DFT results

When the reaction Zr(NMe2)2* + 2 F* → Zr vacancy + ZrF2(NMe2)2(g) at a top Zr atom (originally bonded to 6 F) on β-ZrF4 (100) facet (A = 1.54 nm² per surface cell) is calculated with RPBE//r²SCAN+rVV10 (remark: not checked against measurements; a state may be metastable), the E_des of the etch product is 0.14 eV.

We ran HSE06-D3(BJ)//r²SCAN+rVV10 on the reaction Zr(C2H5)3* + F* → ZrF(C2H5)3(g) at the added Zr atom (originally bonded to 6 F) on β-ZrF4(100) with one added ZrF4 unit (1.54 nm² cell) (remark: not checked against measurements) and found that its E_des of the etch product is 1.85 eV.

We ran HSE06-D3(BJ)//r²SCAN+rVV10 on the reaction HfBr* + 3 Cl* → Hf vacancy + HfCl3Br(g) at a top Hf atom (originally bonded to 4 O and 3 Cl) on chlorine-terminated m-HfO2(-111) with a Cl surface density of 9.2 nm⁻² (A = 1.31 nm² per surface cell) (remark: not checked against measurements; includes the strain of a crowded layer; may include a rearrangement of the surface) and found that its E_des of the etch product is 1.83 eV.

We ran r²SCAN+rVV10 on the reaction Al(CH3)2* + F* → Al vacancy + AlF(CH3)2(g) at a top Al atom (originally bonded to 5 F) on amorphous AlF3 (A = 1.39 nm² per surface cell) (remark: not checked against measurements; a state may be metastable; one site of one small amorphous model) and found that its E_des of the etch product is 3.18 eV.

When the reaction AlH* + 2 F* → Al vacancy + AlHF2(g) at a top Al atom (originally bonded to 4 F and 2 O) on amorphous AlOF (in a rebuilt form of the surface, 1.39 nm² cell) is calculated with RPBE//r²SCAN+rVV10 (remark: not checked against measurements; one site of one small amorphous model), the E_des of the etch product is 2.76 eV.

When the reaction Ni(SMe2)* + 2 Cl* → Ni vacancy + NiCl2(SMe2)(g) at a top Ni atom (originally bonded to 5 Cl) on NiCl2(10-14) (1.44 nm² cell) is calculated with ωB97M-V//r²SCAN+rVV10 (remark: not checked against measurements), the E_des of the etch product is 3.47 eV.

When the reaction Zr(HCOO)2* + 2 F* → Zr vacancy + ZrF2(HCOO)2(g) at a top Zr atom (originally bonded to already come out onto the surface, 6.4 Å from its site, and has 6 F) on fluorinated (-111)-oriented slab of monoclinic ZrO2 with 18.0 × 10¹⁴ fluorine atoms per cm² (1.33 nm² supercell with the surface rebuilt) is calculated with rev-vdW-DF2//r²SCAN+rVV10 (remark: not checked against measurements; includes a rearrangement of the surface; the surface has many rebuilt forms, and lower ones may exist; the surface is metastable, as it has a lower form), the E_des of the etch product is 2.88 eV.

We ran rev-vdW-DF2//r²SCAN+rVV10 on the reaction GaCl* + 2 F* → Ga vacancy + GaF2Cl(g) at a top Ga atom (originally bonded to 3 F and 2 O) on fluorinated β-phase Ga2O3(010) with 11.6 F per square nanometre (A = 1.37 nm² per surface cell) (remark: not checked against measurements; the surface is metastable, as it has a lower form) and found that its E_des of the etch product is 3.97 eV.

When the reaction Sc(py)* + 3 F* → Sc vacancy + ScF3(py)(g) (py = pyridine) at a top Sc atom (originally bonded to 5 F) on ScF3(100) at its fivefold site (1.62 nm² cell) is calculated with r²SCAN+rVV10 (remark: not checked against measurements; the vacancy's form may be peculiar to r2SCAN+rVV10), the E_des of the etch product is 5.64 eV.

We ran rev-vdW-DF2//r²SCAN+rVV10 on the reaction Mg(CH3CN)2* + 2 Cl* → Mg vacancy + MgCl2(CH3CN)2(g) at a top Mg atom (originally bonded to 5 Cl) on (10-14) facet of MgCl2 (A = 1.56 nm² per surface cell) (remark: not checked against measurements; a state may be metastable) and found that its E_des of the etch product is 2.64 eV.

We ran ωB97M-V//r²SCAN+rVV10 on the reaction Al(OCH3)* + 2 F* → Al vacancy + AlF2(OCH3)(g) at a top Al atom (originally bonded to 2 O and 2 F) on F-covered amorphous Al2O3 (7.2 F atoms/nm²) (A = 1.11 nm² per surface cell) (remark: not checked against measurements; one patch of a glass that a learned potential made; the surface is metastable, as it has a lower form) and found that its E_des of the etch product is 3.57 eV.

We ran rev-vdW-DF2//r²SCAN+rVV10 on the reaction Hf(hfac)* + 3 F* → HfF3(hfac)(g) at the added Hf atom (originally bonded to 6 F) on HfF4(100) + 1 HfF4 unit (A = 1.52 nm² per surface cell) (remark: not checked against measurements) and found that its E_des of the etch product is 1.93 eV.

We ran RPBE//r²SCAN+rVV10 on the reaction La(CH3CN)* + 3 F* → La vacancy + LaF3(CH3CN)(g) at a top La atom (originally bonded to 9 F) on (0001) facet of LaF3 (A = 1.33 nm² per surface cell) (remark: not checked against measurements) and found that its E_des of the etch product is 2.33 eV.

When the reaction In(py)2* + 3 F* → In vacancy + InF3(py)2(g) (py = pyridine) at a top In atom (originally bonded to 6 F) on (01-12) facet of InF3 (A = 1.17 nm² per surface cell) is calculated with r²SCAN+rVV10 (remark: not checked against measurements; a state may be metastable; crowded by its periodic images), the E_des of the etch product is 4.18 eV.

We ran ωB97M-V//r²SCAN+rVV10 on the reaction Ga(OCH3)3* → Ga vacancy + Ga(OCH3)3(g) at a top Ga atom (originally bonded to 5 F) on fivefold-coordinated site on GaF3(01-12) (A = 2.01 nm² per surface cell) (remark: not checked against measurements; a state may be metastable) and found that its E_des of the etch product is 4.93 eV.

When the reaction Ti(acac)* + 3 F* → Ti vacancy + TiF3(acac)(g) at a top Ti atom (originally bonded to 4 O and 2 F) on anatase TiO2(101) covered with 10.3 F per nm² (A = 1.16 nm² per surface cell) is calculated with rev-vdW-DF2//r²SCAN+rVV10 (remark: not checked against measurements), the E_des of the etch product is 3.05 eV.